Calculated properties

crystal & space group & method & result \\
\hline
NaLaSe2 & R-3m & HSE06 hybrid DFT & computed E_g^dir 3.41 eV; computed band gap with SOC 2.74 eV \\
In2Ti3S8 & C2/m & r2SCAN meta-GGA & Fermi-level DOS projected onto In 5s orbitals (per eV per In atom) 0.029; Fermi-level DOS projected onto In 5p orbitals (per eV per In atom) 0.019; Fermi-level DOS projected onto Ti 3d orbitals (per eV per Ti atom) 0.27; Fermi-level DOS projected onto S 3p orbitals (per eV per S atom) 0.014 \\
KUBr6 & Cc & r2SCAN+rVV10 shifted to the HSE06 gap & n(589 nm) at 40° from c 1.93; principal refractive index at 589 nm (27° from a) 1.94; refractive index for 589 nm light polarised parallel to the b-axis 1.95 \\
BaCu2Si2O7 & Pnma & r2SCAN meta-GGA & effective mass of electrons along the crystallographic c axis 3.8 m₀; m_e*[100] 21 m₀ \\